{"compound": "bare Rh(111)", "system": "N atom (in C2H5N; bonded to 2 C, and to 2 Rh of the surface) of the adsorbed product of the step NMe2* → MeN=CH2* + H* (earlier: NMe2 is adsorbed alone), coverage 1.01 per nm²", "method": "r²SCAN on r²SCAN+rVV10 geometries", "remark": "the product may have lower forms", "ground-state Bader charge of N [e]": -1.06, "final-state Bader charge of N, including the core-hole charge [e]": -1.11, "Bader electrons gained by the adsorbate upon core-hole creation (overestimates the charge transfer)": 0.85}
{"compound": "a-Al2O3 with OH coverage of 7.2 nm⁻²", "system": "N atom (bonded to C and Mo; accepting an H bond from O; one of 2 alike) of intact adsorbed Mo(NtBu)2(NMe2)2, areal coverage of 0.45 per square nanometer", "method": "r²SCAN on r²SCAN+rVV10 geometries", "remark": "one small patch, and a learned potential made the glass; the surface is metastable, as it has a lower form; at best metastable, as a reacted form is lower; a bond of the surface opens", "ground-state Bader charge of N [e]": -1.12, "final-state Bader charge of N, including the core-hole charge [e]": -1.07, "Bader electrons gained by the adsorbate upon core-hole creation (overestimates the charge transfer)": 0.10, "initial-state N 1s CLS range over like atoms (max − min) [eV]": 0.11}
{"compound": "wurtzite AlN", "space_group": "P63mc", "system": "Ca on Al's site next to Hf on Al's site, charge 0, atom: N with 2 Al at 1.85 Å, 1 Hf at 1.98 Å and 1 Ca at 2.23 Å, 2.0 Å from the defect", "method": "r²SCAN", "ground-state Bader charge of N [e]": -2.05, "shift in the QTAIM atomic charge of N from its value in the defect-free crystal [e]": 0.35}
{"compound": "clean β-Si3N4(0001) slab", "system": "N atom (bonded to N, and to N and Si of the surface) of intact adsorbed N2O, areal coverage of 0.67 per square nanometer", "method": "r²SCAN on r²SCAN+rVV10 geometries", "remark": "the surface is metastable, as it has a lower form", "ground-state Bader charge of N [e]": -0.33}
{"compound": "bare Ge(100), with buckled dimers (p(2×2))", "system": "N atom (in C8H24N4Ta; bonded to 2 C and Ta; N-C 1.45 to 1.46 Å, N-Ta 1.97 Å) of reacted Ta(NMe2)5 (split into C8H24N4Ta (on Ge) and C2H6N (on Ge)), coverage 0.78 per nm²", "method": "r²SCAN on r²SCAN+rVV10 geometries", "remark": "other products may be lower", "ground-state Bader charge of N [e]": -1.27, "final-state Bader charge of N, including the core-hole charge [e]": -1.19, "Bader electrons gained by the adsorbate upon core-hole creation (overestimates the charge transfer)": 0.28}
{"compound": "bare monoclinic ZrO2(-111)", "system": "N atom (bonded to 2 N, and to Zr of the surface) of intact adsorbed benzotriazole, coverage 0.75 per nm²", "method": "r²SCAN on r²SCAN+rVV10 geometries", "remark": "less sure, as electrons probably drifted into a level that the hole pulls down", "final-state Bader charge of N, including the core-hole charge [e]": -0.41, "Bader electrons gained by the adsorbate upon core-hole creation (overestimates the charge transfer)": 0.20}
{"compound": "clean (10-10)-oriented GaN surface", "system": "surface N atom (bonded to 3 Ga, and to O of the adsorbate; 0.1 Å below the adsorbate-free surface's top heavy atom) beside intact adsorbed O3, areal coverage of 1.01 per square nanometer", "method": "r²SCAN on r²SCAN+rVV10 geometries", "remark": "at best metastable, as a reacted form is lower", "ground-state Bader charge of N [e]": -0.91, "final-state Bader charge of N, including the core-hole charge [e]": -0.82}
{"compound": "Si(100)-(2×1) with one OH and one H coadsorbed on each dimer in a non-alternating arrangement along the row", "system": "N atom (in C16H41HfN4; bonded to H, 2 C and Hf) of reacted Hf(NEt2)4 (turned into C16H41HfN4 (with H from the slab, on O)), areal coverage of 0.42 per square nanometer", "method": "r²SCAN on r²SCAN+rVV10 geometries", "remark": "the surface is metastable, as it has a lower form; other products may be lower", "ground-state Bader charge of N [e]": -1.15, "final-state Bader charge of N, including the core-hole charge [e]": -1.21, "Bader electrons gained by the adsorbate upon core-hole creation (overestimates the charge transfer)": 0.10}
{"compound": "bare TiN(100)", "system": "N atom (in C12H29N3Ta; bonded to C and Ta, and to Ti of the surface) of the adsorbed product of the step Ta(NtBu)(NEt2)3 → Ta(NtBu)(NEt2)2* + NEt2*, coverage 0.86 per nm²", "method": "r²SCAN on r²SCAN+rVV10 geometries", "remark": "the product may have lower forms; the hole is probably overscreened in this small cell", "final-state Bader charge of N, including the core-hole charge [e]": -1.22, "Bader electrons gained by the adsorbate upon core-hole creation (overestimates the charge transfer)": 0.79}
{"compound": "clean In2O3(111) (bixbyite, space group Ia-3)", "system": "N atom (bonded to 2 C and Hf) of intact adsorbed HfCp(NMe2)3, areal coverage of 0.56 per square nanometer", "method": "r²SCAN on r²SCAN+rVV10 geometries", "remark": "at best metastable, as a reacted form is lower", "ground-state Bader charge of N [e]": -1.27, "final-state Bader charge of N, including the core-hole charge [e]": -1.20, "Bader electrons gained by the adsorbate upon core-hole creation (overestimates the charge transfer)": 0.16}
{"compound": "a-HfO2 with OH coverage of 6.7 nm⁻²", "system": "N atom (bonded to 2 C and Ta, and to Hf of the surface) of intact adsorbed Ta(NMe2)5, areal coverage of 0.84 per square nanometer", "method": "r²SCAN on r²SCAN+rVV10 geometries", "remark": "one small patch, and a learned potential made the glass; a bond of the surface opens", "ground-state Bader charge of N [e]": -1.27, "final-state Bader charge of N, including the core-hole charge [e]": -1.19, "Bader electrons gained by the adsorbate upon core-hole creation (overestimates the charge transfer)": 0.16}